DFT results

* V2NbGe6 (C222), -0.75% biaxial strain parallel to (010): optB88-vdW electronic DOS in a window of about ±0.2 eV centered on the Fermi energy 0.551 states/eV per atom
* ZnAu6La2 (P-3m1): HISS (remark: without LO-TO splitting) maximum zone-center phonon frequency (no LO-TO splitting) 179 1/cm
* AlNiWTa (F-43m): RPA@r²SCAN ΔHf 0.02 eV per atom
* In3AgNiRh (Amm2), +2% biaxial strain parallel to (001), zero out-of-plane strain: BEEF-vdW electronic DOS in a window of about ±0.2 eV centered on the Fermi energy 0.505 states/eV per atom, ⟨σ∥⟩ (tension positive) 3.617 GPa